amorphous HfO2 on amorphous InGaZnO4, Zn atom (bonded to 4 O at 1.92 to 1.98 Å; 6.3 Å into the amorphous InGaZnO4 from the interface) in a stack by HSE06 (remark: one small model of the interface) -> q_Zn (IAO, ground state) 1.53 e
a-Al₂O₃ on a-InGaZn₄O₇, Zn atom (bonded to 4 O at 1.90 to 2.19 Å; 3.5 Å from the defect's centre; 0.4 Å into the amorphous InGaZn4O7 from the interface) at an O vacancy with added 2 H (charge +4; 1.6 Å into the amorphous Al2O3 from the interface) in a stack by HSE06 (remark: one small model of the interface; includes a wider rearrangement of the stack; atoms move off their sites; the passivant doesn't stay bonded at the defect) -> q_Zn (IAO, ground state) 1.51 e
ZnO(112̄0) capped with amorphous Al₂O₃, Zn atom (bonded to 4 O at 1.98 to 2.07 Å; 0.5 Å into the ZnO from the interface) in a stack by HSE06 (remark: one small model of the interface) -> q_Zn (IAO, ground state) 1.51 e
amorphous Al2O3 on amorphous InGa3Zn2O8, Zn atom (bonded to 4 O at 1.91 to 2.12 Å; 4.7 Å into the amorphous InGa3Zn2O8 from the interface) in a stack by HSE06 (remark: one small model of the interface) -> q_Zn (IAO, ground state) 1.53 e
a-HfO₂ on a-In₃GaZn₂O₈, Zn atom (bonded to 3 O at 1.84 to 2.07 Å and 1 N at 1.92 Å; bonded to the added N; 1.9 Å into the amorphous In3GaZn2O8 from the interface) at N on O's site with added H (charge +3; spin moment 1 μB; 1.8 Å into the amorphous In3GaZn2O8 from the interface) in a stack by HSE06 (remark: one small model of the interface; includes a wider rearrangement of the stack; atoms move off their sites; a lower structure may be missing) -> q_Zn (IAO, ground state) 1.51 e
a-HfO₂ on a-InGaZn₄O₇, Zn atom (bonded to 4 O at 1.97 to 2.01 Å; 0.3 Å into the amorphous HfO2 from the interface) in a stack by HSE06 (remark: one small model of the interface) -> q_Zn (IAO, ground state) 1.48 e
model 2 of the amorphous SiO₂/amorphous InGaZnO₄ heterostructure, Zn atom (bonded to 4 O at 1.86 to 2.05 Å; 6.5 Å into the amorphous InGaZnO4 from the interface) in a stack by HSE06 (remark: one small model of the interface) -> q_Zn (IAO, ground state) 1.53 e
amorphous HfO2 on amorphous InGa3Zn2O8, Zn atom (bonded to 5 O at 1.96 to 2.20 Å; 2.7 Å into the amorphous InGa3Zn2O8 from the interface) in a stack by HSE06 (remark: one small model of the interface) -> q_Zn (IAO, ground state) 1.54 e